Simulation summary

Co (Fm-3m), (110) surface, 20.0 Å film by GGA-PBEsol -> total DOS at the Fermi energy 1.217 states/eV per atom, spin polarization P close to the Fermi level -75.13 %, largest local spin magnetic moment μ_spin 1.845 Bohr magnetons